Calculated properties

Ba4B2N4O in Cmce, Ga_B defect, 1 in 8 by HSE06 → lattice constant a 16.00 Å, lattice constant b 7.316 Å, lattice constant c 7.350 Å, mean distance from the doped site to its 2 nearest neighbours 1.728 Å, change in volume per atom 2.371 %
intermetallic Cu3IrIn8 in Pm-3m by HSE06 → volume 21.3 Å³ per atom
intermetallic Ag4Al3 in Immm by HSE06 → density of states within about 0.2 eV of the Fermi level 0.225 states/eV per atom
AlB4P3As2 in R3m by HSE06 → lattice constant a 3.384 Å, lattice constant c 42.35 Å
iron platinum in C2/m, (100) slab, 4.3 Å film by CHGNet 0.3.0 (machine-learned potential) → surface energy 0.78 J/m²
GaAl6P6As in R3m, Ga_Al⁰ defect (site 5 of 6), 42-atom cell, from the pure elements by PBEsol → formation energy 0.35 eV
Zr2BN in Cmcm by PBEsol → density of states within about 0.2 eV of the Fermi level 0.282 states/eV per atom
intermetallic MgTi2Rh3 in P4/mmm, v_Ti⁰ defect, 24-atom cell, from the pure elements by PBEsol → formation energy 2.50 eV
Cd3Hg2S3Se2 in C2, In_Hg defect, 1 in 6 by LDA (remark: doubtful: it includes the strain energy of another functional's geometry) → substitution energy -0.32 eV
magnesium cobalt nickel oxide Mg6CoNiO8 in P4/mmm, v_O⁰ defect (next to 5 Mg and 1 Ni), 32-atom cell by r2SCAN (remark: doubtful: the moment doesn't fit the electron count, so bands are partly filled on this k-mesh) → net spin moment of the cell 9.73 μB, largest spin moment on one atom 2.632 μB
1T-zirconium ditelluride in P-3m1, Y_Zr defect, 1 in 9 by OFR2 → density of states within about 0.4 eV of the Fermi level 0.243 states/eV per atom
CsAgCl2 in P4/nmm, (100) surface, 9.9 Å film by WC → ionization energy 5.38 eV
KTlSe2 in I4/mcm by HSE06 → volume 30.1 Å³ per atom
CsB3H3 in Fm-3m, neutral Cu interstitial, 28-atom cell by HSE06 → theoretical widest gap near the Fermi level 4.165 eV, theoretical gap between filled and empty levels 0.000 eV
intermetallic Sc2ZnAl3 in Pmm2, v_Zn⁰ defect, 36-atom cell by LDA → density of states within about 0.4 eV of the Fermi level 0.564 states/eV per atom
GaB2As2Sb in Imm2 by PBEsol → bulk modulus 64 GPa